Calculated properties

We ran r2SCAN on monoclinic W4B3 in C2/m and found that its bulk modulus is 331 GPa.
When a (211) slab of cubic Mg6MnO8 in Fm-3m is calculated with r2SCAN+U+rVV10, the surface energy is 2.5 J/m2.
We ran r2SCAN on orthorhombic tantalum monoboride in Cmcm and found that its density is 14.18 g/cm³, its cohesive energy is 7.96 eV/atom and its states at Fermi level is 0.203 per eV per atom. When it is measured, the density is 14.29 g/cm³ (orthorhombic, theoretical density).
We ran PBEsol on a dilute Si impurity in monoclinic ScHf5N6 in C2/m and found that its heat of solution of Si on N's site is 2.48 eV, its heat of solution of Si on N's site at saturation is 3.99 eV and its change of volume by one atom of Si on N's site is 13.4 Å³.
When spinel MgSc2Te4 is calculated with HSEsol, the volume is 31 Å³/atom.
We ran r2SCAN on O(i) in higher manganese silicide Mn4Si7 (remark: with the framework broken) and found that its binding energy of one added O atom is 0.07 eV.
When monoclinic Sr23PtNb4O32 in Pm is calculated with r2SCAN, the energy of formation is -2.9 eV/atom.
When orthorhombic Ta4NbRh in Cmmm is calculated with r2SCAN, the bulk modulus is 220 GPa.